Compound & Symmetry & Case & Method & Remark & ⁴³Ca hyperfine tensor eigenvalue of smallest absolute value [MHz] & ⁴³Ca hyperfine tensor eigenvalue of intermediate absolute value [MHz] & Principal ⁴³Ca hyperfine coupling largest in magnitude [MHz] \\
\hline
wurtzite AlN & P63mc & Ca on Al's site next to Mg on Al's site, charge +1, spin 3/2, about Cs symmetry, nucleus: Ca with 5 N at 2.20 to 2.75 Å, part of the defect, 2.2 Å from the atom with the most spin & HSE & a state with opposed spins is lower; the ground state is unsure; the isotropic part lacks core polarization & -22.8 & -29.8 & -31.1 \\